DFT results

[r2SCAN meta-GGA] amorphous In-Ga-Zn oxide (In:Ga:Zn = 4:2:3), O atom (of those within 4 Å) whose 1s level changes most at an O vacancy holding two H (charge 0) (remark: such values missed their lab check; a learned potential made the glass): average absolute ¹⁷O quadrupole coupling constant C_Q for 5 sites = 3.27 MHz, smallest absolute ¹⁷O NQCC (C_Q) of 5 oxygen sites = 1.60 MHz, ¹⁷O C_Q magnitude (max of 5 sites) = 5.49 MHz, variability (1 SD) in the magnitude of the ¹⁷O QCC (C_Q) across 5 sites = 1.79 MHz
[LAK on r2SCAN geometries] a-InGaZnO (In:Ga:Zn = 2:1:2), O atom (of those within 4 Å) whose 1s level changes most at an O vacancy holding one H (charge -1; with two electrons trapped on metals) (remark: such values missed their lab check; a learned potential made the glass; most sites may ionize in a larger cell; some sites aren't minima in HSE06; some sites include a lasting rearrangement of the glass; most sites are probably less stable than at charge +1): average absolute ¹⁷O quadrupole coupling constant C_Q for 10 sites = 3.71 MHz, smallest absolute ¹⁷O NQCC (C_Q) of 10 oxygen sites = 1.81 MHz, ¹⁷O C_Q magnitude (max of 10 sites) = 5.95 MHz, variability (1 SD) in the magnitude of the ¹⁷O QCC (C_Q) across 10 sites = 1.18 MHz
[HSE06 on r2SCAN geometries] amorphous InGaZnO4 (cooled at 3 K/ps), hydroxyl's O at interstitial H (charge -1; with two electrons trapped on metals) (remark: such values missed their lab check; a learned potential made the glass; some sites may ionize in a larger cell; some sites aren't minima in HSE06; most sites include a lasting rearrangement of the glass; most sites are probably less stable than at charge +1): ¹⁷O NMR quadrupolar coupling magnitude abs(C_Q), averaged over the 4 sites with 1 O–In and 1 O–Ga bonds each = 6.49 MHz, ¹⁷O NMR quadrupolar coupling magnitude abs(C_Q), averaged over the 3 sites with 1 O–In and 1 O–Zn bonds each = 5.73 MHz, ¹⁷O NMR quadrupolar coupling magnitude abs(C_Q), averaged over the 3 sites with 1 O–In and 2 O–Zn bonds each = 4.99 MHz
[HSE06 on r2SCAN geometries] amorphous In-Zn-O with In:Zn = 2:1, hydroxyl's O at interstitial H (charge -1; with two electrons trapped on metals) (remark: such values missed their lab check; a learned potential made the glass; most sites may ionize in a larger cell; some sites aren't minima in HSE06; most sites include a lasting rearrangement of the glass; most sites are probably less stable than at charge +1): average absolute ¹⁷O quadrupole coupling constant C_Q for 8 sites = 5.38 MHz, smallest absolute ¹⁷O NQCC (C_Q) of 8 oxygen sites = 4.54 MHz, ¹⁷O C_Q magnitude (max of 8 sites) = 6.48 MHz, variability (1 SD) in the magnitude of the ¹⁷O QCC (C_Q) across 8 sites = 0.80 MHz
[HSE06 on r2SCAN geometries] a-InGaZnO (In:Ga:Zn = 3:1:1), O atom (of those within 4 Å) whose 1s level changes most at an O vacancy holding one H (charge -1; with two electrons trapped on metals) (remark: such values missed their lab check; a learned potential made the glass; most sites may ionize in a larger cell; some sites include a lasting rearrangement of the glass; most sites are probably less stable than at charge +1): average absolute ¹⁷O quadrupole coupling constant C_Q for 9 sites = 3.80 MHz, smallest absolute ¹⁷O NQCC (C_Q) of 9 oxygen sites = 2.04 MHz, ¹⁷O C_Q magnitude (max of 9 sites) = 5.37 MHz, variability (1 SD) in the magnitude of the ¹⁷O QCC (C_Q) across 9 sites = 1.21 MHz
[HSE06 on r2SCAN geometries] a-InGaZnO (In:Ga:Zn = 2:3:1), hydroxyl's O at interstitial H (charge +1) (remark: such values missed their lab check; a learned potential made the glass; some sites include a lasting rearrangement of the glass): average absolute ¹⁷O quadrupole coupling constant C_Q for 8 sites = 5.91 MHz, smallest absolute ¹⁷O NQCC (C_Q) of 8 oxygen sites = 5.11 MHz, ¹⁷O C_Q magnitude (max of 8 sites) = 7.04 MHz, variability (1 SD) in the magnitude of the ¹⁷O QCC (C_Q) across 8 sites = 0.64 MHz
[HSE06 on r2SCAN geometries] a-InGaZnO (In:Ga:Zn = 3:1:2), hydroxyl's O at an O vacancy holding two H (charge +2) (remark: such values missed their lab check; a learned potential made the glass; some sites include a lasting rearrangement of the glass): average absolute ¹⁷O quadrupole coupling constant C_Q for 5 sites = 5.01 MHz, smallest absolute ¹⁷O NQCC (C_Q) of 5 oxygen sites = 3.06 MHz, ¹⁷O C_Q magnitude (max of 5 sites) = 6.57 MHz, variability (1 SD) in the magnitude of the ¹⁷O QCC (C_Q) across 5 sites = 1.38 MHz
[LAK on r2SCAN geometries] amorphous Ga-Zn-O with Ga:Zn = 1:1, O atom (of those within 4 Å) whose 1s level changes most at an O vacancy holding one H (charge -1; with two electrons trapped on metals) (remark: such values missed their lab check; a learned potential made the glass; most sites are probably less stable than at charge +1): average absolute ¹⁷O quadrupole coupling constant C_Q for 6 sites = 3.99 MHz, smallest absolute ¹⁷O NQCC (C_Q) of 6 oxygen sites = 1.63 MHz, ¹⁷O C_Q magnitude (max of 6 sites) = 4.90 MHz, variability (1 SD) in the magnitude of the ¹⁷O QCC (C_Q) across 6 sites = 1.20 MHz